First-principles data

[r2SCAN] Sr-Au-Sn compound SrAu3Sn2 (space group No. 12), (1 1 0)-oriented surface, thickness t = 9.2 Å: density of states within about 0.2 eV of the Fermi level = 0.316 states/eV per atom
[r2SCAN] yttrium palladium germanide (YPd2Ge2) (space group No. 139): density of states within about 0.2 eV of the Fermi level = 0.477 states/eV per atom
[r²SCAN+SOC] Hf3Ru2Pd (space group P4/mmm): density of states within about 0.2 eV of the Fermi level = 0.571 states/eV per atom
[r2SCAN] Mg-Rh-Cu compound Mg3RhCu2 (space group No. 123), (1 1 0)-oriented surface, thickness t = 4.4 Å: density of states within about 0.2 eV of the Fermi level = 0.531 states/eV per atom